Simulation summary

1. (100)-oriented S5 Se1 Zn6 surface (space group C2), 17.2 Å film: hybrid DFT (HSE06) γ_surf 0.5 J/m2
2. (001)-oriented Ag1 Cs2 F4 surface (space group I4/mmm), 14.4 Å film: DFT (r2SCAN) γ_surf 0.1 J/m2